compound, symmetry, method, remark, mixing energy relative to CdAs2 and ZnAs2 in the I4122 structure [meV atom⁻¹]
ordered Zn0.5Cd0.5As2, "F222, orthorhombic", DFT (PBE), doubtful: it includes the strain energy of another functional's geometry, -1.931